DFT results

Formula & Theory & Remark & Result \\
\hline
Pt$_3$Sn(111)/Pb-terminated PbTiO$_3$(100) & r2SCAN+rVV10 & this method failed a lab check: a work of adhesion's change between two substrates & work of separation 0.80 J/m²; work of adhesion (at most twice the metal's surface energy) 0.80 J/m²; contact angle 122 degrees \\
P31c Si3N4(10-10) on Fm-3m CaF2(110) & r2SCAN+rVV10 & - & work of separation 1.81 J/m²; shortest distance across 1.62 Å; interface dipole 1.44 eV \\